We ran PBE0-D3(BJ)//ωB97X-D3(BJ) on gaseous C2F5CH2OH (name: 2,2,3,3,3-pentafluoro-1-propanol) and found that its ionization energy without geometry relaxation is 11.29 eV and its ionization energy (adiabatic) is 10.64 eV.

We ran PBE0-D3(BJ)//ωB97X-D3(BJ) on gaseous TiCl3(acac) (name: (acetylacetonato)trichlorotitanium) (remark: not checked against measurements) and found that its ionization energy without geometry relaxation is 9.41 eV, its ionization energy (adiabatic) is 8.99 eV, its VEA is 1.81 eV, its adiabatic electron affinity is 2.25 eV and its vertical electron detachment energy of the anion is 2.74 eV.

We ran B2GP-PLYP-D3(BJ)//ωB97X-D3(BJ) on gaseous PdCpF (name: (cyclopentadienyl)fluoropalladium) (remark: not checked against measurements; a ground state's spin is unsure; spin-contaminated) and found that its ionization energy without geometry relaxation is 8.41 eV.

When gaseous IrH(chd) (name: (1,3-cyclohexadiene)hydridoiridium) is calculated with PBE0-D3(BJ)//ωB97X-D3(BJ) (remark: not checked against measurements), the ionization energy without geometry relaxation is 7.60 eV, the ionization energy (adiabatic) is 7.49 eV, the VEA is 0.33 eV, the adiabatic electron affinity is 0.56 eV and the vertical electron detachment energy of the anion is 0.65 eV.

We ran ωB97M-V//ωB97X-D3(BJ) on gaseous Ga(OH)3 (name: trihydroxogallium) (remark: not checked against measurements) and found that its ionization energy without geometry relaxation is 11.75 eV, its ionization energy (adiabatic) is 10.90 eV, its adiabatic electron affinity is 0.56 eV and its vertical electron detachment energy of the anion is 1.97 eV.

When gaseous GaCl2(PH3) (name: dichloro(phosphine)gallium) is calculated with r2SCAN-D4//ωB97X-D3(BJ) (remark: not checked against measurements), the ionization energy without geometry relaxation is 8.03 eV, the ionization energy (adiabatic) is 6.81 eV, the VEA is 1.58 eV, the adiabatic electron affinity (anion is a weakly bound complex of fragments) is 2.55 eV and the vertical detachment energy of the anion (weakly bound fragments) is 3.47 eV.

We ran r2SCAN-D4//ωB97X-D3(BJ) on gaseous IrF(CO)3 (name: tricarbonylfluoroiridium) (remark: not checked against measurements) and found that its ionization energy without geometry relaxation is 9.32 eV, its ionization energy (adiabatic) is 9.22 eV, its VEA is 1.40 eV, its adiabatic electron affinity is 1.69 eV and its vertical electron detachment energy of the anion is 1.74 eV.

When gaseous HfI (name: hafnium monoiodide) is calculated with r2SCAN-D4//ωB97X-D3(BJ) (remark: not checked against measurements; includes a large, rough spin-orbit shift), the ionization energy without geometry relaxation is 6.68 eV and the ionization energy (adiabatic) is 6.64 eV.

We ran CCSD(T)//ωB97X-D3(BJ) on gaseous SiH2(OEt) (name: ethoxodihydridosilicon) (remark: not checked against measurements) and found that its ionization energy without geometry relaxation is 7.92 eV, its ionization energy (adiabatic) is 6.87 eV, its VEA is 0.58 eV, its adiabatic electron affinity is 1.33 eV and its vertical electron detachment energy of the anion is 2.01 eV.

When gaseous GeMe3Cl (name: chlorotrimethylgermane) is calculated with PBE0-D3(BJ)//ωB97X-D3(BJ) (remark: not checked against measurements), the ionization energy without geometry relaxation is 9.98 eV and the ionization energy (adiabatic) is 9.38 eV.

When gaseous LaCl (name: lanthanum monochloride) is calculated with CCSD(T)//ωB97X-D3(BJ) (remark: a ground state's spin is unsure; not a one-electron transition, so may not be a spectrum's first strong band), the ionization energy without geometry relaxation is 5.76 eV.

We ran ωB97M-V//ωB97X-D3(BJ) on gaseous SiMe2(NiPr2) (name: (diisopropylamido)dimethylsilicon) (remark: not checked against measurements) and found that its ionization energy without geometry relaxation is 6.11 eV, its ionization energy (adiabatic) is 5.09 eV, its VEA is 0.13 eV, its adiabatic electron affinity is 1.02 eV and its vertical electron detachment energy of the anion is 1.64 eV.